Simulation summary

r2SCAN+rVV10 gives ZrO₂ in the tetragonal P42/nmc structure with Tm replacing 12.5% of the cations, charge-balanced by vacancies on 3.12% of the O sites (stress-free, one quasi-random Zr28Tm4O62 cell) a mean bond length of thulium atoms of 2.309 Å.